First-principles data

A lutetium-on-hafnium substitution in B1 HfN (1 of 27 replaced) was studied in DFT-r2SCAN, where its DOS near E_F (about ±0.4 eV) equals 0.269 states/eV per atom. Within DFT-HSE06, a zirconium-on-ytterbium substitution in hexagonal PbPdYb (P-62m) (1 of 9 replaced) (remark: doubtful) is found to have a DOS near E_F (about ±0.4 eV) of 0.424 states/eV per atom.